Calculated properties

formula & case & functional & remark & nuclear quadrupole coupling constant C_Q of ¹⁷O [MHz] \\
\hline
amorphous-phase InGaZnO$_4$ & O atom (bonded to 1 In and 3 Zn; 2.48 Å from the defect) at an O vacancy (charge +2; the missing O was bonded to 1 In and 3 Zn; nearest metals Zn at 2.0 Å, In at 2.2 Å, Zn at 2.4 Å, Zn at 2.7 Å and Zn at 3.3 Å) & LAK on r²SCAN geometries & such values missed their lab check; a learned potential made the glass; includes a lasting rearrangement of the glass & -2.48 \\